[DFT-r2SCAN] BaV8O16 [P-1], (011) surface, ending in 2 O over 2 V: vacuum work function = 5.73 eV
[DFT-r2SCAN] K2Ge(IO3)6 [R-3], electron trapped by its own lattice distortion: trapping energy E_trap = 0.90 eV, energy level below the conduction band minimum = 2.87 eV, distortion energy E_dist = 1.97 eV, hopping barrier = 0.64 eV
[r2SCAN+rVV10 with HSE06 band edges] Y2ZnSe4 [Fd-3m], Zr on Y's site, in the growth that favours it most (remark: Its formation energy is below zero at every Fermi level, so either the crystal takes up this defect in bulk, or a competing phase that would limit it isn't listed): ΔEf(q = +1) with the Fermi energy at the VBM = -1.29 eV, ΔEf(q = 0) with the Fermi energy at the VBM = -0.25 eV
[r2SCAN with HSE06 band edges] chalcopyrite Ga0.5Al0.5As, Al vacancy, under the most favorable growth conditions for the defect (remark: further charges may be stable): ΔEf(q = +1) with the Fermi energy at the VBM = 2.54 eV, ΔEf(q = 0) with the Fermi energy at the VBM = 3.18 eV, ΔEf(q = -1) with the Fermi energy at the VBM = 3.67 eV, ΔEf(q = -2) with the Fermi energy at the VBM = 4.43 eV, ΔEf(q = -3) with the Fermi energy at the VBM = 5.64 eV
[DFT-r2SCAN] PuPd2Si2 (101) [I4/mmm], outermost layer half a plane of Pu, subsurface Pd: local moment on the plutonium atoms nearest the surface = 5.19 Bohr magnetons
[DFT-HSE06] quartz-type GeO2, S substitutional on O (remark: the host may rearrange around S_O(+2)): total magnetic moment in charge state +2 = 0 Bohr magnetons
[r2SCAN with HSE06 band edges] AgBiF4 [P4/mmm], S substitutional on F: zero-phonon line for electron capture in charge state 0 = 1.95 eV, E_rel (e⁻ capture at q = 0) = 1.07 eV, mean phonon energy ħω for electron capture at q = 0 = 34 meV, lower bound on the Huang–Rhys factor S for electron capture in charge state 0 = 31.2, classical barrier for nonradiative electron capture in the 0 charge state = 0.18 eV, photoluminescence peak energy for radiative recombination of a conduction-band electron with the defect in charge state 0 = 0.89 eV
[DFT-HSE06] C8H12Br2O4 [P2_1/c], H vacancy: (1+/0) level relative to the valence band maximum = 1.48 eV, (1+/0) level's depth below the conduction band minimum = 4.20 eV, (0/1-) level relative to the valence band maximum = 3.06 eV, (0/1-) level's depth below the conduction band minimum = 2.63 eV
[r2SCAN with HSE06 band edges] defect-spinel Al2S3, native Al interstitial, under the most favorable growth conditions for the defect (remark: further charges may be stable): formation energy for EF in the middle of the band gap = -1.07 eV
[DFT-r2SCAN] Mg6Se5S (111) [C2/m], outermost layer Mg2Se2, subsurface Mg2SeS, from the bulk band edges: CBM depth below vacuum = 2.85 eV
[r2SCAN+rVV10] Ni2RhTe6 (2-1-12) [P-31m], outermost layer 3 Te, subsurface Ni2Rh: displacement of surface tellurium atoms away from the middle of the slab = 0.02 Å
[r2SCAN with HSE06 band edges] Ag2ZnSiS4 [Pmn2_1], Ag vacancy, under the most favorable growth conditions for the defect (remark: further charges may be stable): formation energy for EF in the middle of the band gap = -0.14 eV